When a (100) film of SrCuO2 (about 9 Å thick, with Zn for the outermost Cu) is calculated with GGA-PBEsol, the D(E) averaged from about 0.2 eV below to about 0.2 eV above E_F is 0.315 states/eV per atom and the largest local spin magnetic moment μ_spin is 0.043 μB.
We ran SCAN+rVV10 on kullerudite (NiSe₂) and found that its D(E) averaged from about 0.2 eV below to about 0.2 eV above E_F is 0.585 states/eV per atom.
We ran r²SCAN+rVV10 on C₂OZr₄ (space group No. 12) and found that its D(E) averaged from about 0.2 eV below to about 0.2 eV above E_F is 0.339 states/eV per atom.
When CuPt₂Ti (space group No. 123) is calculated with DFT-LDA, the D(E) averaged from about 0.2 eV below to about 0.2 eV above E_F is 0.404 states/eV per atom and the average Fermi velocity is 4.857 10⁵ m/s.
When the (001) facet of AlCoTi (space group No. 63) (4.0 Å thick film) is calculated with mBEEF, the D(E) averaged from about 0.2 eV below to about 0.2 eV above E_F is 1.130 states/eV per atom.
We ran DFT-LDA on the (010) facet of Al₂Ti (space group No. 59) (7.5 Å thick film) and found that its D(E) averaged from about 0.2 eV below to about 0.2 eV above E_F is 0.808 states/eV per atom.
When a (110) film of MgYPdAu (about 12 Å thick) is calculated with r2SCAN meta-GGA, the D(E) averaged from about 0.2 eV below to about 0.2 eV above E_F is 0.600 states/eV per atom.
When the (001) facet of Au₃Ca₂Pd₂ (space group No. 12) (6.4 Å thick film) is calculated with HSE06 hybrid DFT, the D(E) averaged from about 0.2 eV below to about 0.2 eV above E_F is 0.359 states/eV per atom.